DFT results

Cu2InAlO4 in P-3m1, +2% biaxial strain in the (10-10) plane by PET-OMAD-S+D3(BJ) (machine-learned potential) -> frequency of the lowest Γ-point optical mode (negative values denote imaginary frequencies) 50.95 cm^-1
SnGe3 in P-4m2, tetragonal by GFN1-xTB (tight binding) -> frequency of the lowest Γ-point optical mode (negative values denote imaginary frequencies) 48.65 cm^-1
MgCdZn3S5 in R3m, rhombohedral by MACE-MPA-0+D3(BJ) (machine-learned potential) -> frequency of the lowest Γ-point optical mode (negative values denote imaginary frequencies) 33.52 cm^-1
H12CuGeN2O6 in P-1 by SevenNet-0+D3(BJ) (machine-learned potential) (remark: doubtful: it relaxed to a cell whose proportions differ from the given one's by over 8%) -> frequency of the lowest Γ-point optical mode (negative values denote imaginary frequencies) 100.8 cm^-1